Computed values

CrAsTe (space group Pca21); DFT-PBE; D_calc 6.49 g/cc; E_compound − E_competing phases 24 meV/atom; cohesion energy 3.31 eV atom⁻¹
WMoC (space group Pmn21); DFT (r2SCAN); modulus of rigidity 167 GPa; Young's modulus 428 GPa